Calculated properties

1. one Mo adatom on the Cu(110) surface biaxially compressed by 1.5%: transition-state theory on PBEsol with r2SCAN+rVV10's prefactor (remark: not checked against measurements; the adatom is metastable, as it's lower once it enters or rearranges the surface; functionals disagree on its spin) rate per path of hopping in the easiest direction (25 °C) 1.7e+09 s⁻¹, rate per path of hopping in the easiest direction (100 °C) 6.6e+09 s⁻¹, rate per path of hopping in the easiest direction (250 °C) 3.2e+10 s⁻¹, rate per path of hopping in the easiest direction (400 °C) 7.5e+10 s⁻¹
2. gaseous ZnEt(OEt), name: ethoxo(ethyl)zinc: ωB97X-D3(BJ) Hirshfeld charge on the Zn atom 0.53 e, Hirshfeld charge on the ethyl ligand -0.20 e, Hirshfeld charge on the ethoxo ligand -0.34 e